formula; symmetry; system; method; result
InMnGaF6; P312; -3% biaxial strain in the (0001) plane; DFT (PBEsol); "largest spin moment on one atom 4.324 μB; energy relative to the unstrained cell 8.348 meV/atom; mean in-plane stress, positive in tension -2.700 GPa"
cubic Ba3GeO5; P-43m, #215; -; TM; volume 19.1 Å³ per atom